Calculated properties

* gaseous Rh(cod), name: (1,5-cyclooctadiene)rhodium: PBE0-D3(BJ)//ωB97X-D3(BJ) (remark: not checked against measurements; a ground state's spin is unsure) adiabatic electron affinity EA_ad -0.02 eV, vertical detachment energy of the anion 0.26 eV